According to MS-PBEl, SrMgHfZrSb4 (P-1) (remark: doubtful: it includes the strain energy of another functional's geometry) has a formation energy per atom of -0.5 eV per atom. According to PBEsol, H incorporated on the O sublattice (6-fold site) in CsNaTiO3 (Cmcm) (1/18 substitution) has a total spin magnetic moment of the cell of 1 Bohr magnetons and a largest local spin magnetic moment μ_spin of 0.438 Bohr magnetons. At the HISS level, the (010) surface of FeCo5 (Cmmm) (21.0 Å film) (remark: doubtful: it includes the strain energy of another functional's geometry) shows a surface energy of 1.5 J/m^2. According to r²SCAN, a neutral Ti vacancy in Cr2TiO4 (C2/c) (28-atom supercell) has a total spin magnetic moment of the cell of 0.000 Bohr magnetons and a largest local spin magnetic moment μ_spin of 3.025 Bohr magnetons.